Calculations on (1-ethyl-1,4-cyclohexadiene)(ethylbenzene)ruthenium adsorbed on a full inhibitor layer of (dimethylamino)trimethylsilane (bound by SiMe3(NMe2) + H* → SiC3H9* + C2H7N; 0.7 per nm²) on methyl-functionalized amorphous SiO2 (model of SiOCH) with 2.8 Si-CH3/nm² and 1.4 OH/nm² (surface cell area 1.45 nm²) with HSE06-D3(BJ)//r2SCAN+rVV10 (remark: not checked against measurements; crowded by its periodic images; one patch of a glass that a learned potential made; the slab may have a lower form) yield a molecular adsorption energy (negative if bound) of -0.92 eV.

Calculations on Sn on In's site next to a vacancy of O in InGaZnO4 [P2/m] (with its cations ordered, on the In site with 6 O neighbours at a mean 2.19 Å and the O site with 1 Ga + 3 In neighbours at a mean 2.15 Å, net spin 0 μB at charge +3 and 1 μB at charge +2, in a metastable form at charge +2) with DD-r2SCAN (remark: one charge is never the lowest (negative U); the pair isn't bound at some charges) yield a total mass-weighted distortion ΔQ (+3/+2) of 7.25 amu^½ Å and a maximum displacement of any atom between the q = +3 and q = +2 geometries of 0.63 Å.